Calculated properties

## 3R-ZnIn2S4
r²SCAN+D4 results
formation energy per atom: -0.83 eV atom⁻¹

## V5Si (space group Cmmm)
LDA results
remark: doubtful: it includes the strain energy of another functional's geometry
formation energy per atom: -0.24 eV atom⁻¹

## ordered ScCuSTe0.5Se0.5 (space group Cm)
HSE06 results
formation energy per atom: -1.32 eV atom⁻¹

## BNbO4 (space group F-43m)
MS2 results
formation energy per atom: -2.50 eV atom⁻¹

## Y4Hf3ZrAs4 (space group C2/m)
HSE06 results
formation energy per atom: -1.06 eV atom⁻¹

## TaW5 (space group Cmmm)
TPSS results
formation energy per atom: -0.06 eV atom⁻¹

## TiNi6Si4 (space group P-6m2)
PBEsol results
formation energy per atom: -0.67 eV atom⁻¹

## InGa5P3Sb3 (space group P3m1)
r2SCAN results
formation energy per atom: -0.24 eV atom⁻¹

## Au4ZrS4 (space group I-42m)
HSE06 results
formation energy per atom: -0.38 eV atom⁻¹

## AgAuZnCl4 (space group I-4)
PBEsol results
formation energy per atom: -0.57 eV atom⁻¹

## FrRuF6 (space group R-3)
PBEsol results
remark: doubtful: two programs disagree under PBEsol
formation energy per atom: -2.14 eV atom⁻¹

## HfFeIrTl (space group F-43m)
HSE06 results
formation energy per atom: 0.00 eV atom⁻¹

## ordered Mg0.25Cd0.5Hg0.25S (space group Pm)
PBEsol results
formation energy per atom: -0.73 eV atom⁻¹

## Mg5CdTeS2Se3 (space group Pmm2)
PBEsol+D3(BJ) results
formation energy per atom: -1.15 eV atom⁻¹

## TiN (space group P-6m2)
RPA@PBEsol results
remark: doubtful: it includes the strain energy of another functional's geometry
formation energy per atom: -1.39 eV atom⁻¹
experiment: TiN (face-centred cubic, Fm-3m): formation enthalpy -80.5 kcal/mol, or -1.75 eV/atom

## BaAl2SnO6 (space group P-3m1)
rVV10 results
formation energy per atom: -2.44 eV atom⁻¹

## MgAgInSi (space group Cm)
OFR2 results
formation energy per atom: 0.07 eV atom⁻¹

## Rb2TeBr6 (space group I4/m)
SevenNet-l3i5 (machine-learned potential) results
formation energy per atom: -1.16 eV atom⁻¹

## Ga2TeS (space group P63mc)
PBEsol+D3(BJ) results
formation energy per atom: -0.44 eV atom⁻¹

## ZrNbTa2Ge2 (space group P4mm)
LDA results
formation energy per atom: -0.53 eV atom⁻¹

## ordered Sn0.5Si0.5O2 (space group P2221)
AM05 results
remark: doubtful: it includes the strain energy of another functional's geometry
formation energy per atom: -2.01 eV atom⁻¹

## ordered Zn0.25Mg0.75Se0.25Te0.5S0.25 (space group Pm)
PBEsol results
formation energy per atom: -0.90 eV atom⁻¹

## Hf3SeS5 (space group R3)
r2SCAN results
remark: doubtful: it includes the strain energy of another functional's geometry
formation energy per atom: -1.78 eV atom⁻¹

## ordered LaTe0.5S0.5 (space group R-3m)
HSE06 results
formation energy per atom: -2.10 eV atom⁻¹

## Hf2TiCN2 (space group Imm2)
rMS-RPBEl results
remark: doubtful: it includes the strain energy of another functional's geometry
formation energy per atom: -1.43 eV atom⁻¹

## SnSi2 (space group I41/amd)
SCAN results
formation energy per atom: 0.17 eV atom⁻¹

## ordered ZnSiP1.5Sb0.5 (space group C2)
AM05 results
remark: doubtful: it includes the strain energy of another functional's geometry
formation energy per atom: -0.19 eV atom⁻¹

## TaRhNiCu (space group I-4m2)
r2SCAN results
formation energy per atom: -0.36 eV atom⁻¹

## ordered Ga0.875Al0.125 (space group Fm-3m)
PET-MAD-S 1.6 (machine-learned potential) results
formation energy per atom: 0.13 eV atom⁻¹

## L12 Pd3Au
MACE-MPA-0 (machine-learned potential) results
formation energy per atom: -0.05 eV atom⁻¹

## K2HfCl2I4 (space group C2/m)
SevenNet-0 (machine-learned potential) results
formation energy per atom: -1.58 eV atom⁻¹

## ordered MgAuAl0.75Ga0.25 (space group P-43m)
MACE-MPA-0 (machine-learned potential) results
formation energy per atom: -0.41 eV atom⁻¹